Simulation summary

| crystal | functional | bulk modulus B [GPa] |
|---|---|---|
| L21 YAg2In | PBEsol | 90 |